{"compound": "amorphous InGaZnO4 with a low mass density of 5.53 g cm⁻³", "system": "In atom (neighbours O at 2.13, 2.17 and 2.17 Å; H at 2.04 Å; nearest metal Ga at 3.35 Å; 2.04 Å from the defect) with the most spin in its sphere at an O vacancy holding one H (charge 0; as H on metal; the missing O was bonded to 4 In; nearest metals In at 2.2 Å, In at 2.3 Å, In at 2.6 Å, In at 2.7 Å and Ga at 3.6 Å)", "method": "DFT (r2SCAN)", "remark": "not checked against measurements; a learned potential made the glass; this method's Ga and In couplings were 30 to 70% too small in two measured radicals; the isotropic part lacks core polarization; this form is never the stable one in HSE06", "¹¹⁵In Fermi contact hyperfine coupling [MHz]": 6377, "¹¹⁵In A-tensor principal value (smallest by absolute value) [MHz]": 6301, "intermediate-magnitude principal value of the ¹¹⁵In hyperfine tensor [MHz]": 6306, "¹¹⁵In hyperfine coupling tensor principal component (largest in magnitude) [MHz]": 6524}